Simulation summary

## MgLaCu2Al in I-4m2
v2-sregTM results
D(E) averaged from about 0.4 eV below to about 0.4 eV above EF: 0.762 states/eV per atom

## ferroelectric LiNbO3 in R3c, neutral Nb vacancy, 40-atom cell, from the pure elements
SevenNet-0 (machine-learned potential) results
E_form: 15.9 eV

## beta-MoB in Cmcm, (100) surface, 9.4 Å film
r²SCAN+SOC results
vacuum work function: 4.4 eV

## ordered In0.4Ga0.6As0.2Sb0.8 in Cm, neutral Ga_In center (next to 3 As and 1 Sb), calculated in a cell of 30 atoms
HSEsol results
theoretical energy of the lowest unoccupied state relative to the highest occupied state: 0.068 eV

## WNi3 in I4/mmm
MACE-MPA-0 (machine-learned potential) results
lowest zone-center optical phonon frequency (negative if imaginary): 143.3 cm⁻¹

## SrAg5In in I-4m2, (100) surface, 7.2 Å film
DFT-HSE06 results
theoretical bandgap energy: 0.0 eV

## Pt5Zn(110) surface in P4/mmm, slab thickness = 9.7 Å
r²SCAN+SOC results
remark: doubtful
D(E) averaged from about 0.2 eV below to about 0.2 eV above EF: 1.087 states/eV per atom

## Mg2SiO4 in Cmc21, Ca_Mg center (4-fold site), 1 of 12 replaced
DFT-PBEsol results
substitution energy E_sub: -0.4 eV